First-principles data

Formula	Space group	System	Theory	Remark	Result
C2 N5 Nb7	Immm	Immm-type order, 48% pairs of dissimilar atoms	r2SCAN	-	density of states within about 0.4 eV of the Fermi level 0.440 states/eV per atom
TaNbO4	Pmn21	at 10 GPa	LAK	-	density of states within about 0.4 eV of the Fermi level 0.384 states/eV per atom
S8 Sn2 Ti1 V1	P2/m	-1% (001) biaxial strain	r2SCAN+D3(BJ)	-	density of states within about 0.4 eV of the Fermi level 0.275 states/eV per atom; spin polarisation near the Fermi level 57.82 %; largest spin moment on one atom 1.125 μB; energy relative to the unstrained cell 1.477 meV/atom; mean in-plane stress, positive in tension -0.990 GPa
Nb3 Ni4 Ru5	Pmmm	-3% (100) biaxial strain, out-of-plane dimension fixed	AM05	-	density of states within about 0.4 eV of the Fermi level 0.799 states/eV per atom
Pt10 Ta1 Ti1	Pmmm	-	PBEsol	-	density of states within about 0.4 eV of the Fermi level 0.740 states/eV per atom
Au8 Pt3	C2/m	-	LDA	-	density of states within about 0.4 eV of the Fermi level 0.374 states/eV per atom
Gd3 O3 Sb1	C2/m	-	PBEsol	not the ground state	density of states within about 0.4 eV of the Fermi level 1.838 states/eV per atom; spin polarisation near the Fermi level -96.03 %; largest spin moment on one atom 6.818 μB
Ge4 Zr3	Cmcm	-1% (100) biaxial strain	r2SCAN	-	density of states within about 0.4 eV of the Fermi level 0.393 states/eV per atom; energy relative to the unstrained cell 2.640 meV/atom; mean in-plane stress, positive in tension -2.176 GPa
TaGeNi12Ga2	I4/mmm	-4.5% biaxial strain in the (001) plane, other dimensions held	r2SCAN	-	density of states within about 0.4 eV of the Fermi level 0.646 states/eV per atom; energy relative to the unstrained cell 74.96 meV/atom; mean in-plane stress, positive in tension -26.56 GPa
Si8 Ta5 Zr3	Pm	-	WC	-	density of states within about 0.4 eV of the Fermi level 0.475 states/eV per atom
C2 Cr3 Ga1	P6_3/mmc	uniaxially strained by -0.5% along [11-20]	HSE06	-	density of states within about 0.4 eV of the Fermi level 0.259 states/eV per atom; spin polarisation near the Fermi level 21.57 %; largest spin moment on one atom 2.156 μB
HfTi2VN4	Cm	-	r2SCAN	-	density of states within about 0.4 eV of the Fermi level 0.391 states/eV per atom; largest spin moment on one atom 1.620 μB
Co2 Cu1 Fe1 Ge8 La4	Cm	-4.5% (001) biaxial strain	MS-B86bl	-	density of states within about 0.4 eV of the Fermi level 0.499 states/eV per atom
Hf3Co2Ni2Si5	Pmm2	at 4 GPa	r2SCAN	-	density of states within about 0.4 eV of the Fermi level 0.537 states/eV per atom
Al3 C2 N1 Ti6	P6_322	+1.5% (0001) biaxial strain	r2SCAN	-	density of states within about 0.4 eV of the Fermi level 0.375 states/eV per atom; energy relative to the unstrained cell 6.061 meV/atom; mean in-plane stress, positive in tension 5.088 GPa
Hf4 S1 Te1	P-6m2	P-6m2-type order, 50% pairs of dissimilar atoms	PBEsol	-	density of states within about 0.4 eV of the Fermi level 0.443 states/eV per atom; energy relative to the P-6m2 order with 0% unlike pairs 47.20 meV/atom